With PBEsol on rescaled r2SCAN geometries, we obtain for a freestanding 0.68 nm thick membrane with (11-20) surface orientation, made of Ru (ruthenium metal) (P63/mmc, no. 194) (5 layers of atoms, upper face decorated with ordered fluorine adatoms at an areal density of 5 nm⁻²) (remark: functionals differ widely on its moments) a density of states at the Fermi energy per conductor atom of 1.48 states/(eV atom). With r2SCAN, we obtain for a freestanding 1.24 nm thick membrane with (111) surface orientation, made of TiSi2 (titanium disilicide) (Fddd, no. 70) (a<b<c axis convention, 20 atomic layers, both sides ending in Si with the cut 0.28 Å above the next Si layer, ordered layer of adsorbed O (4.4 atoms/nm²) on the top surface) (remark: partly reconstructed from the ideal cut) a density of states at the Fermi energy per conductor atom of 0.432 states/(eV atom). Calculations on randomly placed P atoms on Al sites in Al3Sc (Pm-3m) (5.8 per 100 lattice sites, or 8% of the Al sites) with r2SCAN on PBEsol geometries yield a Fermi-level DOS per atom of 0.34 states/(eV atom). Calculations on Zn randomly substituted for Al in NiAl (nickel monoaluminide) (Pm-3m, no. 221) (25.0 defects per 100 lattice sites, i.e. 50% of the Al sublattice) with LDA on PBEsol geometries yield a Fermi-level DOS per atom of 0.47 states/(eV atom).